InGa2AlO6 in C2/c, No. 15, (100) slab, t_film = 9.3 Å by DFT (PBEsol) -> ionization potential 7.3 eV
avogadrite (KBF4) in Pnma, (010) surface, 8.2 Å film by DFT (PBEsol) -> ionization potential 8.7 eV
SrSbS2I in P2_1/m, No. 11, (110) slab, t_film = 12.6 Å by HSE06 hybrid DFT -> ionization potential 6.5 eV
Ba4GeBr4 in C2/m, No. 12, (001) slab, t_film = 10.0 Å by DFT (PBEsol) -> ionization potential 3.0 eV
HfPt3S8 in C2/m, No. 12, sheet, number of layers: 2 by HISS -> ionization potential 7.2 eV
MgZn2S3 in Imm2, (010) surface, 11.6 Å film by WC -> ionization potential 6.4 eV
In2Ga3As3Sb2 in Cm, (010) surface, 8.5 Å film by vdW-DF2 -> ionization potential 5.0 eV
CsNa2H3 in Immm, (010) surface, 9.5 Å film by HSE06 hybrid DFT -> ionization potential 4.6 eV